MACE-MPA-0 (machine-learned potential) predicts that Ge<sub>6</sub>Se<sub>5</sub>Te [C2/m, #12] (under uniaxial strain of -1% in the [010] direction) has a strain energy E<sub>s</sub> of 0.385 meV per atom and an axial stress under uniaxial loading (tensile positive) of -0.516 GPa.